crystal; symmetry; system; theory; surface energy [J/m²]
ScTeI; Pmmn; (013) surface; r2SCAN+D4; 0.2
trifluorosulfonium tetrafluoroborate ((SF₃)(BF₄)); P3̄; (101̄1) surface; r2SCAN+rVV10; 0.0
Na₄CaBi₂; P2₁/m; (111̄) surface; r2SCAN+rVV10; 0.4
zinc diselenite (ZnSe₂O₅); Pbcn; (001) surface; r2SCAN+rVV10; 0.4